Calculated properties

1. orthorhombic Ni₂GeSi [#31]: PET-OMat-S (machine-learned potential) (remark: without LO-TO splitting) highest optical phonon frequency at Γ 384 cm⁻¹
2. orthorhombic TiMo₃N₂ [#44], (010) face, 8.4 Å thick: r2SCAN meta-GGA (remark: doubtful: it includes the strain energy of another functional's geometry) surface formation energy 2.0 J m-2